free-standing (001) slab of monoclinic (P21/c) ZrO₂ with 6 cation layers, 2×1 cell, bare, doped with 1 N for O and 1 F for O per 54 Å² cell, dopants in the second cation layer
functional: LDA on r²SCAN+rVV10 geometries
remark: the same calculation in r2SCAN+rVV10 missed its lab check
segregation energy from the film's middle (negative if favorable): -0.037 eV per N